Task: estimate the HSE06 with r2SCAN's spin-orbit shift result for the PtO2/GaS vdW heterojunction.
Answer: computed lower sheet's gap 3.30 eV and computed upper sheet's gap 3.43 eV

Q: What does HSE06 with r2SCAN's spin-orbit shift give for WSSe on PdS2?
A: The computed lower sheet's gap is 2.21 eV and the computed upper sheet's gap is 1.90 eV.

Task: estimate the HSE06 with r2SCAN's spin-orbit shift result for the MoO3/HfSeS vdW heterojunction (remark: unreliable, as it has next to no gap).
Answer: computed lower sheet's gap 1.41 eV and computed upper sheet's gap 3.04 eV

Q: What does HSE06 with r2SCAN's spin-orbit shift give for MgAl2S4 on MoO3 (remark: unreliable, as it has next to no gap)?
A: The computed lower sheet's gap is 3.04 eV and the computed upper sheet's gap is 3.02 eV.

Task: estimate the HSE06 with r2SCAN's spin-orbit shift result for the PtTeS/PtTe2 vdW heterojunction (remark: unreliable, as it has next to no gap).
Answer: computed lower sheet's gap 0.646 eV and computed upper sheet's gap 1.23 eV

Task: estimate the HSE06 with r2SCAN's spin-orbit shift result for MoSTe on WSe2.
Answer: computed lower sheet's gap 1.72 eV and computed upper sheet's gap 1.49 eV

Task: estimate the HSE06 with r2SCAN's spin-orbit shift result for the Mo0.25W0.75S2/MoS2 vdW heterojunction.
Answer: computed lower sheet's gap 2.07 eV and computed upper sheet's gap 2.05 eV

Q: What does HSE06 with r2SCAN's spin-orbit shift give for the HfSe2/Mo0.5W0.5Te2 vdW heterojunction?
A: The computed lower sheet's gap is 1.29 eV and the computed upper sheet's gap is 1.13 eV.

Q: What does HSE06 with r2SCAN's spin-orbit shift give for In2Se3-tet on WSe2?
A: The computed lower sheet's gap is 1.72 eV and the computed upper sheet's gap is 1.50 eV.

Q: What does HSE06 with r2SCAN's spin-orbit shift give for the PtSSe/Mo0.5W0.5Te2 vdW heterojunction?
A: The computed lower sheet's gap is 1.29 eV and the computed upper sheet's gap is 2.11 eV.

Task: estimate the HSE06 with r2SCAN's spin-orbit shift result for the ZrS2/Mo0.25W0.75S2 vdW heterojunction.
Answer: computed lower sheet's gap 2.05 eV and computed upper sheet's gap 1.98 eV

Q: What does HSE06 with r2SCAN's spin-orbit shift give for the ZrSSe/phosphorene vdW heterojunction?
A: The computed lower sheet's gap is 1.55 eV and the computed upper sheet's gap is 1.38 eV.

Q: What does HSE06 with r2SCAN's spin-orbit shift give for the WSSe/HfSe2 vdW heterojunction?
A: The computed lower sheet's gap is 1.13 eV and the computed upper sheet's gap is 1.90 eV.

Task: estimate the HSE06 with r2SCAN's spin-orbit shift result for the WS2/HfS2 vdW heterojunction.
Answer: computed lower sheet's gap 2.01 eV and computed upper sheet's gap 2.04 eV

Task: estimate the HSE06 with r2SCAN's spin-orbit shift result for the SnSe2/SiH vdW heterojunction (remark: unreliable, as it has next to no gap).
Answer: computed lower sheet's gap 2.91 eV and computed upper sheet's gap 1.45 eV

Q: What does HSE06 with r2SCAN's spin-orbit shift give for the SiH/InSe vdW heterojunction?
A: The computed lower sheet's gap is 2.39 eV and the computed upper sheet's gap is 2.91 eV.

Q: What does HSE06 with r2SCAN's spin-orbit shift give for HfS2 on PdS2?
A: The computed lower sheet's gap is 2.21 eV and the computed upper sheet's gap is 2.01 eV.

Task: estimate the HSE06 with r2SCAN's spin-orbit shift result for the TeO2/GeS vdW heterojunction.
Answer: computed lower sheet's gap 2.38 eV and computed upper sheet's gap 3.67 eV

Q: What does HSE06 with r2SCAN's spin-orbit shift give for the InSe/GaS vdW heterojunction?
A: The computed lower sheet's gap is 3.30 eV and the computed upper sheet's gap is 2.39 eV.

Q: What does HSE06 with r2SCAN's spin-orbit shift give for the MoSe2/PdSe2 vdW heterojunction?
A: The computed lower sheet's gap is 2.25 eV and the computed upper sheet's gap is 1.79 eV.

Task: estimate the HSE06 with r2SCAN's spin-orbit shift result for the MoSe2/PtSTe vdW heterojunction.
Answer: computed lower sheet's gap 1.23 eV and computed upper sheet's gap 1.79 eV

Q: What does HSE06 with r2SCAN's spin-orbit shift give for the PtO2/SnS2 vdW heterojunction?
A: The computed lower sheet's gap is 2.46 eV and the computed upper sheet's gap is 3.43 eV.

Q: What does HSE06 with r2SCAN's spin-orbit shift give for the WSe2/WSi2N4 vdW heterojunction?
A: The computed lower sheet's gap is 2.73 eV and the computed upper sheet's gap is 1.72 eV.

Q: What does HSE06 with r2SCAN's spin-orbit shift give for the Sb2Te3/MoS2 vdW heterojunction?
A: The computed lower sheet's gap is 2.07 eV and the computed upper sheet's gap is 0.718 eV.